{"formula": "HfN", "sg": "Fm-3m", "xc": "PBEsol on rescaled r2SCAN geometries", "remark": "not checked against measurements", "area-normalized bulk ballistic conductance G_bal/A along [1-10] at 300 K [×10¹⁵ S/m²]": 1.17}
{"formula": "Ti", "sg": "P63/mmc", "xc": "DFT-r2SCAN", "remark": "not checked against measurements", "area-normalized bulk ballistic conductance G_bal/A along [0001] at 300 K [×10¹⁵ S/m²]": 0.686}
{"formula": "IrAl3", "sg": "No. 194", "xc": "PBEsol on rescaled r2SCAN geometries", "remark": "not checked against measurements", "area-normalized bulk ballistic conductance G_bal/A along [2-1-10] at 300 K [×10¹⁵ S/m²]": 0.268}
{"formula": "ScAl2", "sg": "No. 227", "xc": "DFT-r2SCAN", "remark": "not checked against measurements", "area-normalized bulk ballistic conductance G_bal/A along [1-21] at 300 K [×10¹⁵ S/m²]": 0.547}